First-principles data

With phonons alone in r2SCAN, at 300 K, we obtain for tetragonal VHfSi in P4/nmm an electron mean free path λ at 300 K (r2SCAN) of 11.3 nm. With phonons alone in r2SCAN, at 300 K, we obtain for HfTa3C4 in Pm-3m an electron mean free path λ at 300 K (r2SCAN) of 4.5 nm. Calculations on Sc3Ni2 in I4/mmm with phonons alone in r2SCAN, at 300 K yield an electron mean free path λ at 300 K (r2SCAN) of 4.5 nm. Calculations on Heusler Ni2LiGe in Fm-3m with phonons alone in r2SCAN, at 300 K yield an electron mean free path λ at 300 K (r2SCAN) of 10.1 nm. With phonons alone in r2SCAN, at 300 K, we obtain for tetragonal Ga6PdLa in P4/mmm an electron mean free path λ at 300 K (r2SCAN) of 8.0 nm. With phonons alone in r2SCAN, at 300 K, we obtain for KRh2P2 in I4/mmm an electron mean free path λ at 300 K (r2SCAN) of 12.6 nm. Calculations on La4Ni3Ir in Pmm2 with phonons alone in r2SCAN, at 300 K yield an electron mean free path λ at 300 K (r2SCAN) of 3.3 nm. Calculations on orthorhombic Bi5Pd3Sr2 in Cmc21 with phonons alone in r2SCAN, at 300 K yield an electron mean free path λ at 300 K (r2SCAN) of 2.7 nm. With phonons alone in r2SCAN, at 300 K, we obtain for Lu3CO2 in C2/c an electron mean free path λ at 300 K (r2SCAN) of 11.1 nm. With phonons alone in r2SCAN, at 300 K, we obtain for trigonal Hf2YN3 in P-3m1 an electron mean free path λ at 300 K (r2SCAN) of 7.1 nm. Calculations on hexagonal Zn3Ag2Sm in P6/mmm with phonons alone in r2SCAN, at 300 K yield an electron mean free path λ at 300 K (r2SCAN) of 6.4 nm. Calculations on tetragonal InPd2Sm2 in P4/mbm with phonons alone in r2SCAN, at 300 K yield an electron mean free path λ at 300 K (r2SCAN) of 5.0 nm.